{"compound": "Mg3Pt5O8", "space_group": "P-4m2, No. 115", "method": "r2SCAN meta-GGA", "theoretical density [g cm⁻³]": 10.41, "decomposition energy ΔEd (compound minus competing phases) [meV per atom]": 249, "cohesion energy [eV per atom]": 4.72, "total density of states (TDOS) at EF [per eV per atom]": 0.09}